compound & system & functional & remark & +2/+1 trap level above the SnO valence band edge [eV] & +1/0 trap level above the SnO valence band edge [eV] \\
\hline
V_O near the amorphous-Al₂O₃/SnO(001) interface & 2.7 Å from interface 1 on the SnO side & HSE06+D3(BJ) & one site in one model; one charge is only metastable; includes a wider rearrangement of the stack; an unsure charge correction; this method missed its lab check & 1.15 & 1.78 \\